Ba2SeO5 in I4mm, mobile holes (h⁺) by r2SCAN + SOC (remark: The holes are so heavy that they may hop rather than move in bands, which the calculation assumes) => Seebeck coefficient at 300 K and a carrier concentration of 1e+18 cm⁻³ 721 μV/K, Seebeck coefficient at 300 K and a carrier concentration of 1e+19 cm⁻³ 523 μV/K, Seebeck coefficient at 300 K and a carrier concentration of 1e+20 cm⁻³ 328 μV/K, Seebeck coefficient at 300 K and a carrier concentration of 1e+21 cm⁻³ 153 μV/K
bismuth magnesium aluminum oxide (BiMg2AlO6) in R3, mobile holes (h⁺) by r2SCAN + SOC => Seebeck coefficient at 300 K and a carrier concentration of 1e+18 cm⁻³ 767 μV/K, Seebeck coefficient at 300 K and a carrier concentration of 1e+19 cm⁻³ 569 μV/K, Seebeck coefficient at 300 K and a carrier concentration of 1e+20 cm⁻³ 371 μV/K, Seebeck coefficient at 300 K and a carrier concentration of 1e+21 cm⁻³ 182 μV/K